Calculated properties

Compound; Space group; Case; Theory; Shortest C-Si distance [Å]; Shortest C-Ti distance [Å]; Distance of C from the nearest ideal Si site [Å]; Length of C's hop [Å]
TiSi2; Cmcm; C migration by the interstitial mechanism, at the highest saddle for diffusion in three dimensions, C next to 3 Si and 2 Ti; r2SCAN; 1.81; 2.13; 1.24; 1.80